First-principles data

According to r2SCAN+rVV10 shifted to the HSE06 gap, PbGd2I2 (P-3m1, no. 164) has a computed onset above band gap of 0.50 eV, an onset of direct absorption at 10 per μm of 0.87 eV, a direct absorption at 589 nm of 21 per μm and an efficiency of an ideal solar cell 0.5 μm thick by direct absorption of 3.5 %.
According to r2SCAN+U shifted to the HSE06 gap, AcMoO4 (I41/a, no. 88) has a computed onset above band gap of 0.13 eV, an onset of direct absorption at 10 per μm of 4.73 eV, a direct absorption at 589 nm of 1.8 per μm and an efficiency of an ideal solar cell 0.5 μm thick by direct absorption of 14.4 %.
According to r2SCAN+rVV10 shifted to the HSE06 gap, Li2TlGaSe4 (I-4, no. 82) has a computed onset above band gap of 0.03 eV, an onset of direct absorption at 10 per μm of 2.75 eV, a direct absorption at 589 nm of 0.00 per μm and an efficiency of an ideal solar cell 0.5 μm thick by direct absorption of 17.5 %.
At the r2SCAN+U shifted to the HSE06 gap level, NaUI4Br2 (C2, no. 5) shows a computed onset above band gap of 0.06 eV, an onset of direct absorption at 10 per μm of 2.13 eV, a direct absorption at 589 nm of 7.2 per μm and an efficiency of an ideal solar cell 0.5 μm thick by direct absorption of 21.7 %.
At the r2SCAN+rVV10 shifted to the HSE06 gap level, PbSn2I6 (R-3m, no. 166) shows a computed onset above band gap of 0.28 eV, an onset of direct absorption at 10 per μm of 3.24 eV, a direct absorption at 589 nm of 0.00 per μm and an efficiency of an ideal solar cell 0.5 μm thick by direct absorption of 9.1 %.
At the r2SCAN shifted to the HSE06 gap level, SrNpIrO6 (P-31c, no. 163) shows a computed onset above band gap of 0.11 eV, an onset of direct absorption at 10 per μm of 2.31 eV, a direct absorption at 589 nm of 8.0 per μm and an efficiency of an ideal solar cell 0.5 μm thick by direct absorption of 24.7 %.
At the r2SCAN+rVV10 shifted to the HSE06 gap level, BaPdTe (I41md, no. 109) shows a computed onset above band gap of 0.14 eV, an onset of direct absorption at 10 per μm of 1.89 eV, a direct absorption at 589 nm of 10 per μm and an efficiency of an ideal solar cell 0.5 μm thick by direct absorption of 28.1 %.
At the r2SCAN shifted to the HSE06 gap with spin–orbit coupling level, BiHgTeI (P3m1) shows a computed onset above band gap of 0.08 eV, an onset of direct absorption at 10 per μm of 1.44 eV, a direct absorption at 589 nm of 30 per μm and an efficiency of an ideal solar cell 0.5 μm thick by direct absorption of 14.9 %.
At the r2SCAN shifted to the HSE06 gap level, Sr2Cu2NpS5 (C2/m, no. 12) shows a computed onset above band gap of 0.33 eV, an onset of direct absorption at 10 per μm of 2.14 eV, a direct absorption at 589 nm of 7.0 per μm and an efficiency of an ideal solar cell 0.5 μm thick by direct absorption of 19.1 %.
According to r2SCAN shifted to the HSE06 gap, Ce2(CN2)NCl (Cmmm, no. 65) has a computed onset above band gap of 0.11 eV, an onset of direct absorption at 10 per μm of 2.25 eV, a direct absorption at 589 nm of 0.00 per μm and an efficiency of an ideal solar cell 0.5 μm thick by direct absorption of 18.2 %.
At the r2SCAN+rVV10 shifted to the HSE06 gap level, K4Au2SbP (Amm2, no. 38) shows a computed onset above band gap of 0.43 eV, an onset of direct absorption at 10 per μm of 2.44 eV, a direct absorption at 589 nm of 1.6 per μm and an efficiency of an ideal solar cell 0.5 μm thick by direct absorption of 20.7 %.
According to r2SCAN shifted to the HSE06 gap, RuO(PO4) (C2/c, no. 15) has a computed onset above band gap of 0.01 eV, an onset of direct absorption at 10 per μm of 2.09 eV and an efficiency of an ideal solar cell 0.5 μm thick by direct absorption of 26.4 %.
At the r2SCAN+U shifted to the HSE06 gap level, LiLa2Fe2Po2O12 (P3, no. 143) shows a computed onset above band gap of 0.33 eV, an onset of direct absorption at 10 per μm of 2.93 eV, a direct absorption at 589 nm of 0.44 per μm and an efficiency of an ideal solar cell 0.5 μm thick by direct absorption of 14.7 %.
According to r2SCAN+rVV10 shifted to the HSE06 gap, Rb2LiUS4 (P2/m, no. 10) has a computed onset above band gap of 0.36 eV, an onset of direct absorption at 10 per μm of 3.35 eV, a direct absorption at 589 nm of 0.00 per μm and an efficiency of an ideal solar cell 0.5 μm thick by direct absorption of 7.2 %.
At the r2SCAN shifted to the HSE06 gap level, Rb2La2IrO7 (R-3c) shows a computed onset above band gap of 0.07 eV, an onset of direct absorption at 10 per μm of 2.42 eV, a direct absorption at 589 nm of 0.00 per μm and an efficiency of an ideal solar cell 0.5 μm thick by direct absorption of 16.2 %.
At the r2SCAN+rVV10 shifted to the HSE06 gap level, K2MgZr2Se6 (C2/m, no. 12) shows a computed onset above band gap of 0.59 eV, an onset of direct absorption at 10 per μm of 2.57 eV, a direct absorption at 589 nm of 0.00 per μm and an efficiency of an ideal solar cell 0.5 μm thick by direct absorption of 9.8 %.